HoNi2Al3 (P6/mmm): theory against experiment

### Lattice constant a
| source | value | notes |
|---|---|---|
| lab | 9.02 Å | HoNi2.6Ga2.4 type |
| GGA-PBE | 8.99 Å | calculated |

### Lattice constant c
| source | value | notes |
|---|---|---|
| lab | 4.052 Å | HoNi2.6Ga2.4 type |
| GGA-PBE | 4.061 Å | calculated |